Calculated properties

## MgPd5In2 (space group #139)
PBEsol+DMFT results
maximum PM-phase persistent d-shell moment: 0.015 Bohr magnetons
largest unscreened (instantaneous) d-shell local moment: 0.607 Bohr magnetons
ratio of the quasiparticle effective mass to the band mass: 1.016

## CrAl5 (space group #189)
PBEsol+DMFT results
maximum PM-phase persistent d-shell moment: 1.442 Bohr magnetons
largest unscreened (instantaneous) d-shell local moment: 2.394 Bohr magnetons
ratio of the quasiparticle effective mass to the band mass: 1.964

## FeCu2 (space group #11), with the lattice vectors of FeIr2
PBEsol+DMFT results
maximum PM-phase persistent d-shell moment: 2.596 Bohr magnetons
largest unscreened (instantaneous) d-shell local moment: 2.763 Bohr magnetons

## Mn2MoN (space group #187)
PBEsol+DMFT results
maximum PM-phase persistent d-shell moment: 0.560 Bohr magnetons
largest unscreened (instantaneous) d-shell local moment: 2.075 Bohr magnetons
ratio of the quasiparticle effective mass to the band mass: 1.622

## FePtPdNi5 (space group #123)
PBEsol+DMFT results
maximum PM-phase persistent d-shell moment: 2.604 Bohr magnetons
largest unscreened (instantaneous) d-shell local moment: 2.804 Bohr magnetons

## hexagonal CrSi2, under uniaxial strain of +1% in the [11-20] direction
PBEsol+DMFT results
maximum PM-phase persistent d-shell moment: 0.082 Bohr magnetons
largest unscreened (instantaneous) d-shell local moment: 1.804 Bohr magnetons

## SrLaVO4 (space group #63)
PBEsol+DMFT results
maximum PM-phase persistent d-shell moment: 1.806 Bohr magnetons
largest unscreened (instantaneous) d-shell local moment: 2.112 Bohr magnetons
ratio of the quasiparticle effective mass to the band mass: 6.886

## La2Ni4CoSi3 (space group #115), +1.8% shear, axes [100] and [001]
PBEsol+DMFT results
maximum PM-phase persistent d-shell moment: 1.448 Bohr magnetons
largest unscreened (instantaneous) d-shell local moment: 1.799 Bohr magnetons

## SrInVF6 (space group #149)
PBEsol+DMFT results
maximum PM-phase persistent d-shell moment: 2.899 Bohr magnetons
largest unscreened (instantaneous) d-shell local moment: 2.976 Bohr magnetons

## V3AlN (space group #63), with the lattice vectors of V3GaN
PBEsol+DMFT results
maximum PM-phase persistent d-shell moment: 0.254 Bohr magnetons
largest unscreened (instantaneous) d-shell local moment: 1.869 Bohr magnetons
ratio of the quasiparticle effective mass to the band mass: 1.366

## MnRh2Se4 (space group #12)
PBEsol+DMFT results
maximum PM-phase persistent d-shell moment: 4.249 Bohr magnetons
largest unscreened (instantaneous) d-shell local moment: 4.316 Bohr magnetons

## TiAl2 (space group I41/amd)
PBEsol+DMFT results
maximum PM-phase persistent d-shell moment: 0.110 Bohr magnetons
largest unscreened (instantaneous) d-shell local moment: 1.651 Bohr magnetons
ratio of the quasiparticle effective mass to the band mass: 1.147

## TiMnCoGa (space group #216), ε_biax = -2.4% in the (001) plane
PBEsol+DMFT results
maximum PM-phase persistent d-shell moment: 1.149 Bohr magnetons
largest unscreened (instantaneous) d-shell local moment: 2.114 Bohr magnetons
ratio of the quasiparticle effective mass to the band mass: 1.918

## MnCo2Al2Ga2 (space group #115)
PBEsol+DMFT results
maximum PM-phase persistent d-shell moment: 1.606 Bohr magnetons
largest unscreened (instantaneous) d-shell local moment: 2.381 Bohr magnetons
ratio of the quasiparticle effective mass to the band mass: 2.812

## MgCu2-type ScNi2
PBEsol+DMFT results
maximum PM-phase persistent d-shell moment: 0.053 Bohr magnetons
largest unscreened (instantaneous) d-shell local moment: 1.018 Bohr magnetons
ratio of the quasiparticle effective mass to the band mass: 1.244

## Fe3PtPd2Ni2 (space group Amm2)
PBEsol+DMFT results
maximum PM-phase persistent d-shell moment: 2.742 Bohr magnetons
largest unscreened (instantaneous) d-shell local moment: 2.902 Bohr magnetons

## MnFe3Al2 (space group #65), at a pressure of 8 GPa
PBEsol+DMFT results
maximum PM-phase persistent d-shell moment: 1.653 Bohr magnetons
largest unscreened (instantaneous) d-shell local moment: 2.427 Bohr magnetons
ratio of the quasiparticle effective mass to the band mass: 2.629

## Ba2FeNbO6 (space group #225)
PBEsol+DMFT results
remark: not the ground state
maximum PM-phase persistent d-shell moment: 4.702 Bohr magnetons
largest unscreened (instantaneous) d-shell local moment: 4.730 Bohr magnetons

## wolframite NiWO4, ε_biax = +2% in the (010) plane, all other strains zero
PBEsol+DMFT results
maximum PM-phase persistent d-shell moment: 1.855 Bohr magnetons
largest unscreened (instantaneous) d-shell local moment: 1.899 Bohr magnetons

## Sr2MnWO6 (space group #14)
PBEsol+DMFT results
remark: not the ground state
maximum PM-phase persistent d-shell moment: 4.797 Bohr magnetons
largest unscreened (instantaneous) d-shell local moment: 4.818 Bohr magnetons

## ScPdCu3Ni (space group R3m), +0.5% biaxial strain in the (0001) plane
PBEsol+DMFT results
maximum PM-phase persistent d-shell moment: 0.061 Bohr magnetons
largest unscreened (instantaneous) d-shell local moment: 0.974 Bohr magnetons
ratio of the quasiparticle effective mass to the band mass: 1.128

## Cu2CoS3 (space group #59), under uniaxial strain of -0.5% in the [001] direction
PBEsol+DMFT results
maximum PM-phase persistent d-shell moment: 0.238 Bohr magnetons
largest unscreened (instantaneous) d-shell local moment: 1.524 Bohr magnetons
ratio of the quasiparticle effective mass to the band mass: 1.249

## Ag3CuBr8 (space group #166), at a pressure of 4 GPa
PBEsol+DMFT results
maximum PM-phase persistent d-shell moment: 0.005 Bohr magnetons
largest unscreened (instantaneous) d-shell local moment: 0.226 Bohr magnetons
ratio of the quasiparticle effective mass to the band mass: 1.000

## FeNi3 (space group #139), with the lattice vectors of FePd3
PBEsol+DMFT results
maximum PM-phase persistent d-shell moment: 2.828 Bohr magnetons
largest unscreened (instantaneous) d-shell local moment: 2.952 Bohr magnetons

## RuMnIr6 (space group #123)
PBEsol+DMFT results
maximum PM-phase persistent d-shell moment: 2.134 Bohr magnetons
largest unscreened (instantaneous) d-shell local moment: 2.809 Bohr magnetons

## Y2CrAlO6 (space group #123)
PBEsol+DMFT results
remark: not the ground state
maximum PM-phase persistent d-shell moment: 2.802 Bohr magnetons
largest unscreened (instantaneous) d-shell local moment: 2.966 Bohr magnetons

## Fe14AlGe (space group Cmmm)
PBEsol+DMFT results
maximum PM-phase persistent d-shell moment: 2.073 Bohr magnetons
largest unscreened (instantaneous) d-shell local moment: 2.458 Bohr magnetons

## K2MgCoH6 (space group P-3m1), at 5 GPa
PBEsol+DMFT results
maximum PM-phase persistent d-shell moment: 0.302 Bohr magnetons
largest unscreened (instantaneous) d-shell local moment: 1.232 Bohr magnetons
ratio of the quasiparticle effective mass to the band mass: 1.361

## Li2MnSiSe4 (space group I-42m), +2.25% biaxial strain in the (001) plane
PBEsol+DMFT results
maximum PM-phase persistent d-shell moment: 4.843 Bohr magnetons
largest unscreened (instantaneous) d-shell local moment: 4.859 Bohr magnetons

## PtNi6Au (space group #123), ε_biax = -0.75% in the (001) plane
PBEsol+DMFT results
maximum PM-phase persistent d-shell moment: 0.373 Bohr magnetons
largest unscreened (instantaneous) d-shell local moment: 1.047 Bohr magnetons
ratio of the quasiparticle effective mass to the band mass: 2.212

## Co4NiAl3 (space group #99), +3.38% shear, axes [001] and [100]
PBEsol+DMFT results
maximum PM-phase persistent d-shell moment: 1.150 Bohr magnetons
largest unscreened (instantaneous) d-shell local moment: 1.708 Bohr magnetons
ratio of the quasiparticle effective mass to the band mass: 2.934

## Ta2Mo5 (space group #12)
PBEsol+DMFT results
maximum PM-phase persistent d-shell moment: 0.067 Bohr magnetons
largest unscreened (instantaneous) d-shell local moment: 1.747 Bohr magnetons
ratio of the quasiparticle effective mass to the band mass: 1.069